Calculated properties

compound	system	method	remark	avg. absolute ²H QCC (C_Q, 11 sites, attached O bonded to 1 In + 2 Zn) [MHz]
amorphous InGaZnO4	hydroxyl's H at interstitial H (charge +1)	r2SCAN	such values missed their lab check, which had only other elements; a learned potential made the glass; some sites aren't minima in HSE06; some sites include a lasting rearrangement of the glass	0.237